Computed values

## a-In–Ga–Zn–O with cation ratio In:Ga:Zn = 1:1:2, Zn atom (bonded to 4 O; 2.81 Å from the defect) at interstitial H (charge -1; as a hydroxyl; nearest metals Zn at 2.4 Å, Zn at 2.4 Å, Zn at 2.5 Å, Zn at 2.8 Å and In at 2.9 Å)
HSE06 on r2SCAN geometries results
remark: such values missed their lab check; a learned potential made the glass; it may ionize in a larger cell; metals trap two of the electrons, and in HSE06 such forms are almost never as stable as charge +1; includes a lasting rearrangement of the glass; the sign means little, as η is near 1
C_Q (e²qQ/h) of ⁶⁷Zn: -11.9 MHz

## Sc-doped rutile TiO2 with 2 Sc replacing Ti and 1 O vacancy per 8 formula units, lowest arrangement found, (110) film clamped to the lattice of IrO2, space group Imm2, the ideal rutile cell's axes a ≤ b
LDA results
remark: not checked against measurements; for one orientation of the dopants; the film keeps a shear from its dopants' order
cell length a: 4.502 Å
unit cell parameter b: 4.502 Å
unit-cell dimension c: 3.141 Å

## the reaction Al(CH3)(Cp)* → Al(Cp)* + CH3* on Al/Cu-terminated θ-CuAl2(101)
optB88-vdW//rev-vdW-DF2 results
remark: this method puts whole depositions too far uphill
reaction energy relative to isolated adsorbed species, without coadsorbate interactions: -0.04 eV

## ZnGaInO4 (P2/m, monoclinic), Co atom occupying a Ga lattice site, Ga and Zn ordered in rows, charge -1, spin 3/2, about Cs symmetry, nucleus: In with 6 O at 2.15 to 2.22 Å, 3.6 Å from the atom with the most spin, mean of 2 alike
r2SCAN on HSE06 geometries results
¹¹⁵In nuclear quadrupole coupling constant: 151 MHz
Voronoi atomic spin population ρ: 0.001 electrons